Ti2V3Ru2Cd3 in P4/mmm / r²SCAN / volume: 16.2 Å³/atom
TbScFe₂Si₄ in P2₁/m, #11 / r²SCAN / volume: 15.5 Å³/atom